Simulation summary

Task: estimate the r²SCAN result for La2RuAg [P2/m, no. 10].
Answer: DOS at EF 0.59 per eV per atom

Q: What does r²SCAN give for Sc6IrSe2 [P-62m, no. 189]?
A: The DOS at EF is 0.93 per eV per atom.

Task: estimate the r²SCAN result for ScRu2In [P4/mmm, no. 123].
Answer: DOS at EF 0.84 per eV per atom

Q: What does r²SCAN give for Hf2Co5AlB2 [P4/mbm, no. 127]?
A: The DOS at EF is 0.27 per eV per atom.

Q: What does r²SCAN give for Ac3Ga6O14 [P321, no. 150]?
A: The DOS at EF is 0.44 per eV per atom.

Task: estimate the r²SCAN result for LaCuSbO [P4/nmm].
Answer: DOS at EF 0.34 per eV per atom

Q: What does r²SCAN give for Ti2RuGa2 [P4/mbm, no. 127]?
A: The DOS at EF is 0.18 per eV per atom.

Q: What does r²SCAN give for Sc2RhSn6 [Cmmm, no. 65]?
A: The DOS at EF is 0.48 per eV per atom.